First-principles data

Calculations on Ge3 In3 Li2 in Imm2, #44 with GGA-PBEsol yield a bulk modulus of 47 GPa.
With r²SCAN, we obtain for Au2 Ba1 Se4 Si1 in I222, #23 a bulk modulus of 30 GPa.
Calculations on Ag1 Au1 Se3 Si1 in Cc, #9 with r2SCAN+rVV10 yield a bulk modulus of 39 GPa.
With r2SCAN+rVV10, we obtain for I2 Zr1 in R-3m, #166 a bulk modulus of 30 GPa.
Calculations on Ba6 O8 Th1 in Fm-3m, #225 with r²SCAN yield a bulk modulus of 72 GPa.
With r²SCAN, we obtain for Hf3BeB5 in P-62m a bulk modulus of 233 GPa.
Calculations on ZrSe in P63/mmc with r²SCAN yield a bulk modulus of 117 GPa.
Calculations on O6 Ru1 Ti1 Y1 in Pmn2_1, #31 with r²SCAN yield a bulk modulus of 194 GPa.
Calculations on Lu3Sc2Ge3 in P63/mcm with r²SCAN yield a bulk modulus of 87 GPa.
Calculations on Bi1 Cr2 Gd1 O6 in Pmc2_1, #26 with r²SCAN yield a bulk modulus of 196 GPa.
Calculations on La4 S1 Se3 in Pm-3m, #221 with r2SCAN+rVV10 yield a bulk modulus of 78 GPa.
Calculations on Cd1 Ru4 Sn1 Ta2 in P4/mmm, #123 with r2SCAN+rVV10 yield a bulk modulus of 250 GPa.
Calculations on Ca2O in P42/mnm with r²SCAN yield a bulk modulus of 49 GPa.
Calculations on Mn2 Nb1 Ni4 Sb4 Ti1 in I-4, #82 with r²SCAN yield a bulk modulus of 127 GPa.
With r²SCAN, we obtain for Ag4 Ca1 Na1 in F-43m, #216 a bulk modulus of 58 GPa.
Calculations on Bi3 Co1 Hf3 Rh2 in I-4m2, #119 with r²SCAN yield a bulk modulus of 137 GPa.
With r²SCAN, we obtain for MgTaVIr3Sb3 in Cm a bulk modulus of 164 GPa.
With r²SCAN, we obtain for Sc4BeB3O2 in P-6m2 a bulk modulus of 172 GPa.
Calculations on Ge5 P6 Se5 in Pm, #6 with r2SCAN+rVV10 yield a bulk modulus of 28 GPa.
With r²SCAN, we obtain for Li5 Nb1 O5 in C2/m, #12 a bulk modulus of 108 GPa.
Calculations on Nd2BiO2 in P-3m1 with r2SCAN+rVV10 yield a bulk modulus of 94 GPa.
Calculations on N1 Ta2 in P-31m, #162 with r²SCAN yield a bulk modulus of 302 GPa. Measurements on N1 Ta2 (phase not stated) find a bulk modulus of 360 GPa.
With r²SCAN, we obtain for Ba1 Nb3 O6 in P6_322, #182 a bulk modulus of 126 GPa.
Calculations on Ni2 Os4 Sc3 in Cmcm, #63 with r²SCAN yield a bulk modulus of 211 GPa.